First-principles data

Formula  System  Theory  Remark  Ea from the adsorbed state [eV]  Saddle-point energy relative to the separated reactants [eV]  Reverse barrier from the adsorbed products [eV]
α-cristobalite SiO2(101) with 4.9 single silanols per nm²  reaction O-H* + CrCp2 → O-Cr(C5H5)* + CpH (first ligand exchange), 1.63 nm² cell  RPBE//r2SCAN+rVV10  r2SCAN+rVV10 missed its lab check on barriers; a spin crossing wasn't calculated  1.19  1.41  0.70